Calculated properties

[DFT-HSE06] oxygen vacancy near the a-Al2O3/a-InGaZnO4 interface, at a depth of 0.6 Å in amorphous Al2O3 from interface 1, 3-fold coordinated by Al (remark: one site in one model; shallow levels aren't counted; a lower structure may be missing): stable charge q between the valence and conduction band edges of a-InGaZnO4 = 2 e
[HISS] an O vacancy with added Cl near the interface of amorphous SiO2 on amorphous InGaZnO4, 2.2 Å into the amorphous InGaZnO4 from interface 1 (remark: one site in one model; shallow levels aren't counted): stable charge q between the valence and conduction band edges of a-InGaZnO4 = 1 e
[DFT-HSE06] Al on Ga's site with added H near the interface of amorphous HfO2 on amorphous InGaZnO4, 1.0 Å into the amorphous InGaZnO4 from interface 1 (remark: one site in one model; shallow levels aren't counted): stable charge q between the valence and conduction band edges of a-InGaZnO4 = 1 e